Crystal	Symmetry	Theory	Result
tetragonal As1 Cd1 Pt5	P4/mmm	r2SCAN+rVV10	density 17.06 g/cm³; energy above competing phases -14 meV/atom; cohesive energy 5.29 eV/atom; states at Fermi level 0.41 per eV per atom
monoclinic CsNbO3 (cesium metaniobate)	C2/m	DFT-HSE06	calculated least direct gap 5.03 eV
monoclinic F5 Ga2 Li1	C2	DFT-r2SCAN	calculated band gap 5.41 eV
orthorhombic B2 Sc1 Tc1	Pnma	PBEsol, quasi-harmonic to first order	mean linear thermal expansion at 300 K by PBEsol 5.8 10⁻⁶/K; mean linear thermal expansion from 300 to 1000 K by PBEsol 7.2 10⁻⁶/K; mean Grüneisen parameter at 300 K by PBEsol 1.38; thermal pressure coefficient at 300 K by PBEsol 3.74 MPa/K
monoclinic Mg1 O8 Pd1 S2	P2_1/c	DFT-HSE06	calculated least direct gap 3.28 eV
monoclinic Au2 K3 Na1 P2	P2_1/m	r2SCAN, of the electrons alone, at long wavelengths	birefringence 0.944; refractive index 2.652
PtCdSn	R-3m	DFT-r2SCAN	density 10.83 g/cm³; energy above competing phases -9 meV/atom; cohesive energy 3.79 eV/atom; states at Fermi level 0.38 per eV per atom
tetragonal As2 Mg2 Sr1	I4/mmm	DFT-PBEsol	energy of formation -0.85 eV per atom
orthorhombic Na1 O4 Sn1 V1	Cmcm	r2SCAN+rVV10	net moment 0.00 μB per atom
hexagonal Cu1 Si3 Y2	P-6m2	DFT-r2SCAN	density 4.82 g/cm³; energy above competing phases 94 meV/atom; cohesive energy 5.06 eV/atom; states at Fermi level 0.42 per eV per atom
Rb2LiScCl6	Fm-3m	DFT-HSE06	calculated least direct gap 5.35 eV
tetragonal Cl2 Cs2 F4 Pd1	I4/mmm	DFT-r2SCAN	highest vibration at Γ, without the longitudinal shift 569 cm⁻¹; frequency of the strongest Raman line 296 cm⁻¹; scattering efficiency of the strongest Raman line above 50 cm⁻¹ 1628.8 10⁻⁹ per cm and steradian; scattering efficiency of all the Raman lines above 50 cm⁻¹, longitudinal ones aside 2368.1 10⁻⁹ per cm and steradian; share of the strongest Raman line in the area of all above 50 cm⁻¹, longitudinal ones aside 69 %